DFT results

Within LAK on r²SCAN geometries, a Ga atom (bonded to 5 O at 1.86 to 2.05 Å) in amorphous phase of In-Ga-Zn-O with 3:1:1 cation stoichiometry (melt-quench model no. 2, without defects) (remark: such values missed their lab check; a learned potential made the glass; the sign means little, as η is near 1) is found to have a ⁷¹Ga QCC (C_Q) of 7.6 MHz.

A Ga atom (bonded to 4 O at 1.81 to 1.87 Å) in amorphous phase of In-Ga-Zn-O with 1:1:2 cation stoichiometry (melt-quench model no. 4, without defects) was studied in r2SCAN meta-GGA (remark: such values missed their lab check; a learned potential made the glass), where its ⁷¹Ga QCC (C_Q) equals -9.5 MHz and its quadrupolar asymmetry parameter ηQ equals 0.30.

A Ga atom (bonded to 5 O; 2.99 Å from the defect) at interstitial H (charge -1; as H on metal; nearest metals Ga at 1.6 Å, Ga at 1.9 Å, Ga at 2.8 Å, Ga at 2.9 Å and Ga at 2.9 Å) in non-crystalline Ga2O3 was studied in HSE06 on r²SCAN geometries (remark: such values missed their lab check; a learned potential made the glass; usually not the lowest form at this charge; the sign means little, as η is near 1), where its ⁷¹Ga QCC (C_Q) equals -19.9 MHz.

Within LAK on r²SCAN geometries, a Ga atom (bonded to 5 O; 3.94 Å from the defect) at an O vacancy (charge 0; the missing O was bonded to 1 In, 1 Ga and 2 Zn; nearest metals Ga at 1.6 Å, Zn at 1.9 Å, Zn at 2.5 Å, In at 2.5 Å and Ga at 3.5 Å) in amorphous InGaZnO4 cooled from the melt at 3 K/ps (remark: such values missed their lab check; a learned potential made the glass) is found to have a ⁷¹Ga QCC (C_Q) of 18.7 MHz.

A Ga atom (bonded to 6 O; 2.56 Å from the defect) at an O vacancy holding two H (charge +2; as one H on metal and a hydroxyl; the missing O was bonded to 3 Ga; nearest metals Ga at 1.8 Å, Ga at 2.4 Å, Ga at 2.8 Å, Ga at 2.9 Å and Ga at 3.1 Å) in amorphous In-Ga-Zn oxide (In:Ga:Zn = 1:4:1) was studied in r2SCAN meta-GGA (remark: such values missed their lab check; a learned potential made the glass), where its ⁷¹Ga QCC (C_Q) equals -11.6 MHz and its quadrupolar asymmetry parameter ηQ equals 0.68.

Within HSE06 on r²SCAN geometries, a Ga atom (bonded to 4 O; 2.88 Å from the defect) at interstitial H (charge -1; as H on metal; nearest metals Zn at 1.6 Å, Zn at 1.8 Å, Ga at 2.8 Å, Ga at 2.9 Å and Ga at 3.1 Å) in amorphous GaZnO_x (Ga/Zn = 1/2) (remark: such values missed their lab check; a learned potential made the glass; usually not the lowest form at this charge) is found to have a ⁷¹Ga QCC (C_Q) of -10.8 MHz.

Within r2SCAN meta-GGA, a Ga atom (bonded to 5 O; 2.63 Å from the defect) at interstitial H (charge -1; as a hydroxyl; nearest metals Ga at 2.5 Å, Ga at 2.6 Å, Ga at 2.6 Å, In at 2.9 Å and In at 2.9 Å) in amorphous phase of In-Ga-Zn-O with 2:3:1 cation stoichiometry (remark: such values missed their lab check; a learned potential made the glass; it may ionize in a larger cell; metals trap two of the electrons, and in HSE06 such forms are almost never as stable as charge +1; the sign means little, as η is near 1) is found to have a ⁷¹Ga QCC (C_Q) of 25.6 MHz and a quadrupolar asymmetry parameter ηQ of 1.

A Ga atom (bonded to 5 O at 1.84 to 2.23 Å) in amorphous phase of In-Ga-Zn-O with 2:1:1 cation stoichiometry (melt-quench model no. 1, without defects) was studied in r²SCAN with semicore states (remark: such values missed their lab check; a learned potential made the glass; the sign means little, as η is near 1), where its ⁷¹Ga QCC (C_Q) equals -27.7 MHz.

A Ga atom (bonded to 5 O; 3.11 Å from the defect) at interstitial H (charge -1; as H on metal; nearest metals Ga at 1.5 Å, In at 3.0 Å, In at 3.0 Å, Ga at 3.1 Å and Ga at 3.2 Å) in amorphous InGaO_x (In/Ga = 1/2) was studied in LAK on r²SCAN geometries (remark: such values missed their lab check; a learned potential made the glass; usually not the lowest form at this charge), where its ⁷¹Ga QCC (C_Q) equals 17.8 MHz.

A Ga atom (bonded to 4 O; 3.47 Å from the defect) at an O vacancy (charge 0; the missing O was bonded to 3 Ga; nearest metals Ga at 1.4 Å, Ga at 1.7 Å, Ga at 2.1 Å, Ga at 3.5 Å and Ga at 3.5 Å) in amorphous phase of In-Ga-Zn-O with 1:3:2 cation stoichiometry was studied in LAK on r²SCAN geometries (remark: such values missed their lab check; a learned potential made the glass), where its ⁷¹Ga QCC (C_Q) equals -7.6 MHz.

A Ga atom (bonded to 4 O; 2.77 Å from the defect) at interstitial H (charge +1; as a hydroxyl; nearest metals Zn at 2.5 Å, Zn at 2.7 Å, Ga at 2.8 Å, In at 2.8 Å and In at 2.9 Å) in amorphous phase of In-Ga-Zn-O with 2:2:1 cation stoichiometry was studied in LAK on r²SCAN geometries (remark: such values missed their lab check; a learned potential made the glass), where its ⁷¹Ga QCC (C_Q) equals 17.9 MHz.

A Ga atom (bonded to 4 O; 3.85 Å from the defect) (the higher in coupling of 2 such) at interstitial H (charge +1; as a hydroxyl; nearest metals Ga at 2.5 Å, Ga at 2.5 Å, Zn at 2.6 Å, Zn at 2.9 Å and Ga at 3.1 Å) in amorphous Ga-Zn oxide (Ga:Zn = 5:1) was studied in HSE06 on r²SCAN geometries (remark: such values missed their lab check; a learned potential made the glass), where its ⁷¹Ga QCC (C_Q) equals 18.5 MHz.

A Ga atom (bonded to 5 O; 3.49 Å from the defect) at interstitial H (charge -1; as H on metal; nearest metals Zn at 1.6 Å, Zn at 1.7 Å, In at 2.9 Å, In at 3.1 Å and Zn at 3.3 Å) in amorphous phase of In-Ga-Zn-O with 2:1:3 cation stoichiometry was studied in HSE06 on r²SCAN geometries (remark: such values missed their lab check; a learned potential made the glass; usually not the lowest form at this charge), where its ⁷¹Ga QCC (C_Q) equals 15.0 MHz.

Within LAK on r²SCAN geometries, a Ga atom (bonded to 4 O at 1.79 to 1.86 Å) in amorphous GaZnO_x (Ga/Zn = 1/5) (melt-quench model no. 1, without defects) (remark: such values missed their lab check; a learned potential made the glass) is found to have a ⁷¹Ga QCC (C_Q) of -6.7 MHz.

A Ga atom (with a share of the trapped electrons; neighbours O at 1.88, 1.90 and 1.96 Å; nearest metal In at 2.73 Å; 1.24 Å from the defect) at an O vacancy (charge 0; the missing O was bonded to 1 In and 2 Ga; nearest metals Ga at 1.2 Å, In at 1.9 Å, Ga at 2.1 Å, Ga at 3.3 Å and Zn at 3.4 Å) in amorphous phase of In-Ga-Zn-O with 2:1:2 cation stoichiometry was studied in r2SCAN meta-GGA (remark: such values missed their lab check; a learned potential made the glass; it may ionize in a larger cell), where its ⁷¹Ga QCC (C_Q) equals -22.4 MHz and its quadrupolar asymmetry parameter ηQ equals 0.73.